According to PET-MAD-S 1.6 (machine-learned potential), MgHg4Se5 (R3m) has a bulk modulus B of 46 GPa.

According to PET-OMAD-S (machine-learned potential), cubic Pd₂Al₃Sn (Pn3̄m, No. 224) has a bulk modulus B of 105 GPa.

According to GLLB-SC, wurtzite MgSe has a computed band gap of 5.02 eV. In experiments on MgSe (zinc blende, F-43m), the band gap is 4.05 eV (300 K).

According to r²SCAN, orthorhombic HgSnS (Pmn2₁, No. 31) (remark: without LO-TO splitting) has a top zone-centre optical mode of 271 cm⁻¹.

According to r²SCAN, cubic ScZr₃C (Pm3̄m, No. 221) (on the lattice of ScZr3O) (remark: doubtful) has a density of states N(E) averaged over approximately EF ± 0.2 eV of 0.947 states/eV per atom.

At the vdW-DF3-opt1 level, cubic Nb₂MoRu (Fm3̄m, No. 225) shows an average volume per atom of 16.0 Å³/atom.

According to LDA, monoclinic KPS (P2₁/m, No. 11) has a lowest zone-center optical phonon frequency (negative if imaginary) of -170.7 cm⁻¹.

At the PBEsol+D3 level, monoclinic Na₄H₂O₂BrCl (Pm, No. 6) shows an effective mass of electrons of 0.37 m₀.

According to r2SCAN+rVV10, orthorhombic WO₂Cl₂ (Pmc2₁, No. 26) (-3% biaxial strain in the (100) plane, other dimensions held) (remark: without LO-TO splitting) has a top zone-centre optical mode of 1063 cm⁻¹.

At the MS0 level, trigonal ordered PtSi₀.₅Ge₁.₅ (P3m1, No. 156) shows a density of states N(E) averaged over approximately EF ± 0.2 eV of 0.384 states/eV per atom.

According to vdW-DF3-opt2, Al4TeSeS2 (R3m) (at 1 GPa) has an average volume per atom of 24.0 Å³/atom.

According to GGA-PBEsol, rock salt AlN (+0.8% uniaxial strain along [111]) has a strain energy of 1.074 meV per atom and a tension-positive uniaxial stress of 5.287 GPa.

At the PBEsol+DMFT level, trigonal RhPCl₂ (P3m1, No. 156) shows a largest screened d-shell local moment in the paramagnetic phase of 0.025 μB and a max. instantaneous d moment of 1.163 μB.

At the r²SCAN level, tetragonal LiAgGa₂S₄ (I4̄2m, No. 121) shows a formation energy per atom of -0.91 eV/atom.

According to r²SCAN, rhombohedral Cd₈S₆SeTe (R3m, No. 160) (+2% uniaxial strain along [0001], other dimensions held) has a ⟨dNN⟩ of 2.594 Å, a shortest center-to-vertex distance in the Se coordination polyhedron of 2.645 Å and a maximum first-shell bond length around selenium of 2.657 Å.

At the WC level, CsRbK2Cl4 (P2/m) (remark: doubtful) shows a directional harmonic mean hole mass ⟨1/mh*⟩⁻¹ of 1.676 m₀.